Simulation summary

When the GaN–a-Mg$_{0.7}$Zn$_{0.3}$O interface is calculated with dielectric-dependent PBE0 (remark: a learned potential made the glass), the calculated insulator bandgap E$_g$ is 4.513 eV.